DFT results

formula	space group	case	functional	remark	formation energy per atom [eV per atom]	lab value
InGaNAs	#25	-	DFT (PBEsol)	-	-0.1	-
Mg5In	#38	-	WC	doubtful: it includes the strain energy of another functional's geometry	0.0	-
PtMnPb2O6	R-3	-	DFT (PBEsol)	-	-1.1	-
MgHgZnCdS4	Cm	-	PET-OMAD-S (machine-learned potential)	-	-0.8	-
SnGeSe2	#166	-	DFT (PBEsol)	-	-0.3	-
BaHgP	#194	-	RPA@r2SCAN	doubtful: it includes the strain energy of another functional's geometry	-0.6	-
Bi3SbTe6	R-3m	R-3m order with 17% unlike pairs	r2SCAN+rVV10	-	-0.2	-
NaCaTlSn	F-43m	-	rev-vdW-DF2	-	-0.4	-
Na2ScBiSe2S2	P2/m	-	MS2	doubtful: it includes the strain energy of another functional's geometry	-1.3	-
Mg6CdAl	#123	-	PET-OMAD-S (machine-learned potential)	-	0.0	-
GeBiSe3	#148	-	r2SCAN+D3(BJ)	-	-0.4	-
ScZr2NbC4	#2	-	PET-OMAD-S (machine-learned potential)	-	-0.8	-
RbSc2TlSe4	#187	-	PET-OMAD-S (machine-learned potential)	-	-1.4	-
LaCeCu2Sn2	P-6m2	-	DFT (PBEsol)	-	-0.5	-
Pb5CdSeTe5	#156	-	HSE06 hybrid DFT	-	-0.5	-
Cs2Ag2ZrSe4	C2	-	DFT (PBEsol)	-	-0.9	-
ScTiPd	#189	-	BEEF-vdW	doubtful: it includes the strain energy of another functional's geometry	-0.4	-
SnSe	#166	-	SCAN	doubtful: it includes the strain energy of another functional's geometry	-0.4	SnSe (Pnma): formation enthalpy -94.1 kJ/mol (298 K)
Y6CuAuAl4	I4/mmm	-	r2SCAN meta-GGA	-	-0.5	-
WRe4Al	#216	-	DFT (PBEsol)	-	0.3	-
MgAs2O6	#162	-	MACE-MPA-0 (machine-learned potential)	-	-1.8	-
TiIr	Pmma	-	r2SCAN meta-GGA	-	-1.0	-
VPt2Se5Te	#156	-	rVV10	-	-0.4	-
perfluoronaphthalene (C10F8)	-	-	HSE06+D3(BJ)	doubtful: it includes the strain energy of another functional's geometry	-0.8	-